{"formula": "HfO2(-111) (monoclinic, hydroxylated, 2.3 terminal OH + 2.3 bridging OH + 2.3 H2O per nm²)", "case": "surface Hf atom (bonded to 6 O, and to O of the adsorbate; 2.0 Å below the adsorbate-free surface's top heavy atom) beside intact adsorbed H2O, coverage = 0.76/nm2", "xc": "PBEsol ΔSCF on r2SCAN+rVV10 geometries", "remark": "its lab check passed, but had no case like this; its calibration, in a metal, may not carry over; less sure for a transition metal in a compound", "Hf 4f7/2 binding energy (referenced to the vacuum level of the adsorbate-free surface, calibrated to one measured line) [eV]": 20.75}